First-principles data

At the HSE06 level, MoSnF6 (P-1) shows a calculated smallest valence-to-conduction band separation at the same k-point of 2.19 eV.
At the r2SCAN level, OsCa3O6 (P21/c) shows a Bader volume averaged over Ca sites of 11.6 Å³, a Bader volume averaged over Os sites of 9.9 Å³ and a Bader volume averaged over O sites of 13.8 Å³.
According to r2SCAN, Nb3Ta2Zr (P4/mmm) has a ρλ product along the least favorable axis of 9.63 ×10⁻¹⁶ Ω m².
According to r2SCAN, Al3GaZn4Sr2 (P-4m2) has a 3d orbital population per Zn atom (occupied states) of 9.9, a normalized first moment of the occupied Zn 3d projected density of states about EF of -7.45 eV, a 4s orbital population per Ga atom (occupied states) of 1.4, a normalized first moment of the occupied Ga 4s projected density of states about EF of -6.13 eV, a 4p orbital population per Ga atom (occupied states) of 2.9 and a normalized first moment of the occupied Ga 4p projected density of states about EF of -2.69 eV.
At the r2SCAN+SOC level, Co5CuTe8 (F-43m) shows a total spin magnetisation (μ₀M_spin) of 0.07 T.
At the r2SCAN level, InIr2Y2 (C2/c) shows a ħω_p of 2.67 eV, an rms Fermi velocity ⟨v_F²⟩^(1/2) of 2.82 ×10⁵ m/s, a ρ0 × λ of 21.3 ×10⁻¹⁶ Ω m², a smallest principal plasma frequency of 2.22 eV, a largest principal plasma frequency of 3.15 eV and a resistivity × MFP along the best axis of 17.0 ×10⁻¹⁶ Ω m².
According to HSE06, RbNpF5 (C2/c) has a calculated smallest valence-to-conduction band separation at the same k-point of 4.11 eV.
At the r2SCAN+rVV10 shifted to the HSE06 gap level, C13H18N8 (P-1) shows a RI (long-wavelength limit) of 1.74, an ε∞ of 3.04, an index of refraction at 589 nm of 1.78, a Δn (long-wavelength limit) of 0.272, a birefringence at 589 nm of 0.319 and an Abbe number Vd of 25.
According to r2SCAN, Sn6NiBa2 (P-3m1) has a 5p orbital population per Sn atom (occupied states) of 2.8 and a normalized first moment of the occupied Sn 5p projected density of states about EF of -2.63 eV.
According to r2SCAN, Nb3Ta6Te2S3 (P21/m) has a DOS(EF) (with SOC) of 0.46 per eV per atom.
According to r2SCAN, SnIrRhZr (F-43m) has an absorption cross section per particle volume (C_abs/V) for a small sphere immersed in water, 400 to 700 nm of 7.8 μm²/μm³ and an absorption cross section per particle volume (C_abs/V) for a small sphere immersed in water, 700 to 1350 nm of 7.5 μm²/μm³.
At the r2SCAN+U level, Ce3CI5 (P-1) shows a volume per atom of 38.3 Å^3/atom.
According to r2SCAN+rVV10, AuGdKSe3 (Cmcm) has a Bader volume averaged over K sites of 20.9 Å³, a Bader volume averaged over Gd sites of 16.8 Å³, a Bader volume averaged over Au sites of 23.6 Å³ and a Bader volume averaged over Se sites of 33.3 Å³.
According to r2SCAN+rVV10, CdHg2S3 (Cc) has an effective mass of electrons at an angle of 5° to the normal of the ab plane of 0.058 m₀, an electron m* at 5° relative to the a axis of 0.059 m₀ and a b-axis electron effective mass of 0.060 m₀.
According to r2SCAN, InZr5 (P-62m) has a mean Bader effective charge QB of Zr of 0.24 e and a mean Bader effective charge QB of In of -1.19 e.
According to r2SCAN+rVV10, MnAgP2Se6 (C2) has a PDOS(EF) of silver 4d orbitals per eV per atom of Ag of 0.23, a PDOS(EF) of manganese 3d orbitals per eV per atom of Mn of 0.61, a PDOS(EF) of phosphorus 3p orbitals per eV per atom of P of 0.022 and a PDOS(EF) of selenium 4p orbitals per eV per atom of Se of 0.48.
According to r2SCAN+rVV10, CsCl-type dysprosium antimonide has a wavelength of the dip in reflectivity of 660 nm and a reflectance at the dip of 25 %.
According to HSE06, arsenic trichloride (AsCl3) (P212121) has a calculated smallest valence-to-conduction band separation at the same k-point of 5.26 eV and a calculated E_gap with SO coupling of 4.88 eV.
According to r2SCAN, LaRh3GeB (Cmcm) has a bare Drude plasma energy of 2.53 eV, a lowest bare plasma energy over all polarisations of 2.12 eV, a lowest plasmon energy of 11.68 eV, a solar energy absorption of an opaque layer of 49 %, a visible light transmission (VLT) through a 10 nm film of 26 % and a width of the energy range where the principal components of Re ε differ in sign of 0.00 eV.
According to r2SCAN, Pt2Pd2Fe3 (C2/m) has a mean Bader effective charge QB of Fe of 0.67 e, a mean Bader effective charge QB of Pd of -0.20 e and a mean Bader effective charge QB of Pt of -0.80 e.
According to HSE06, BiAuMg (F-43m) has a calculated E_gap with SO coupling of 0.00 eV.
According to r2SCAN+rVV10, Ce2NaRb3S6 (C2/m) has a volume per atom of 28.1 Å^3/atom.
At the r2SCAN level, V2CAs (P63/mmc) shows a 3d orbital population per V atom (occupied states) of 3.9, a normalized first moment of the occupied V 3d projected density of states about EF of -2.99 eV, a 2p orbital population per C atom (occupied states) of 3.3, a normalized first moment of the occupied C 2p projected density of states about EF of -4.62 eV, a 4s orbital population per As atom (occupied states) of 1.6 and a normalized first moment of the occupied As 4s projected density of states about EF of -12.04 eV.
According to HSE06, K5RbO2Cl2 (Amm2) has a calculated smallest valence-to-conduction band separation at the same k-point of 2.32 eV and a calculated E_gap with SO coupling of 2.32 eV.